crystal  symmetry  case  theory  remark  enthalpy relative to the P4mm phase [meV/atom]
copper indium oxide (CuInO2)  Pna21  at a pressure of 8 GPa  DFT (PBE)  doubtful  -148.0